The (100) surface plane of white tin (elemental tin) (8.9 Å thick layer) was studied in CHGNet 0.3.0 (machine-learned potential), where its surface energy per unit area equals 0.16 J m⁻². Experiment gives Sn (I41/amd) a mean surface energy of 0.673 J/m² (at melting point, in vacuum, zero creep).